First-principles data

r2SCAN, from the optical spectrum predicts that orthorhombic PtGe2 (space group Pnnm, orthorhombic) has a free-carrier plasma energy of 4.35 eV.
a learned potential, harmonic, on a structure that the potential relaxed and DFT didn't gives orthorhombic Cs2LiBiO4 (space group Cmc2_1, orthorhombic) a wavenumber of the lowest-lying q = 0 optical phonon computed with an ML potential (negative for an unstable mode) of 40 cm^-1, a maximum phonon frequency at Γ from a machine-learned interatomic potential (no NAC) of 692 cm^-1, a minimum phonon frequency over cell-doubling q-points with a machine-learned interatomic potential (negative values denote imaginary frequencies) of 24 cm^-1, a most negative phonon frequency (MLIP, 0 if no imaginary modes) of 0 cm^-1, a phonon ω_max (MLIP) of 693 cm^-1 and an average phonon frequency from a machine-learning interatomic potential of 250 cm^-1.
PBE with spin-orbit coupling predicts that Li2MgIrGe (space group R3m) has a mean PBE spin splitting at EF of 261 meV.
r²SCAN predicts that LiScMgSb2 (space group P3m1) has a volume per atom of 24.6 Å3/atom.